[r2SCAN+rVV10//rev-vdW-DF2] CH2CH* → CH2C* + H* on Ru(0001) (remark: not checked against measurements): reaction energy with each species adsorbed separately = -0.57 eV